DFT results

Task: estimate the HSE06 ΔSCF on r2SCAN+rVV10 geometries result for a surface Al atom (bonded to 3 N; 2.1 Å below the adsorbate-free surface's top heavy atom) beside reacted GaMe3 (split into C2H6Ga (on Al and F) and CH3 (on Al)) on F/AlN(0001) at θ = 0.75 F per surface Al (areal coverage of 1.00 per square nanometer) (remark: its lab check passed, but had no case like this; the slab has an unscreened polarization field; the slab's own field lowers the top's lines by roughly 0.55 eV against the substrate's; other products may be lower).
Answer: EB(Al 2p3/2) − EB(substrate Al 2p3/2) 0.70 eV

Q: What does r2SCAN ΔSCF on r2SCAN+rVV10 geometries give for an Al atom (in CH3AlClO3; bonded to O and Cl, and to 3 O of the surface) of the adsorbed product of the step O-AlMeCl* + O3 → O-AlCl(OOOMe)* (earlier: AlMe2Cl monomer binds at O-H and loses Me as CH4) on hydroxyl-terminated α-Al2O3(0001) at a bridging OH coverage of 15.3 nm⁻² (areal coverage of 0.73 per square nanometer) (remark: not checked against measurements; the product may have lower forms)?
A: The Al 2p3/2 binding energy shift relative to Al bonded to 2 C and Cl in gas-phase AlMe2Cl is -2.01 eV, the initial-state term of the Al 2p3/2 core-level shift versus Al with 2 C and Cl neighbours in AlMe2Cl vapour is -0.99 eV and the Al 2p3/2 CLS final-state contribution (ref. Al bonded to 2 C and Cl, gaseous AlMe2Cl) is -1.02 eV.

Q: What does PBEsol ΔSCF on r2SCAN+rVV10 geometries give for an Al atom (in AlCl2; bonded to 2 Cl, and to 2 N and Ga of the surface) of reacted AlCl3 (split into AlCl2 (on Ga and N) and Cl (on Ga)) on clean GaN(10-10) (areal coverage of 1.01 per square nanometer) (remark: not checked against measurements; other products may be lower)?
A: The Al 2p3/2 core-level shift with respect to Al bound to 3 Cl atoms in gaseous AlCl3 is -2.84 eV.

Q: What does PBEsol ΔSCF on r2SCAN+rVV10 geometries give for a surface Al atom (bonded to 6 Ni and 4 Al, and to O of the adsorbate; 0.1 Å above the adsorbate-free surface's top heavy atom) beside intact adsorbed phenol on clean NiAl(110) (areal coverage of 1.08 per square nanometer) (remark: its lab check passed, but had no case like this)?
A: The EB(Al 2p3/2) − EB(substrate Al 2p3/2) is 0.31 eV.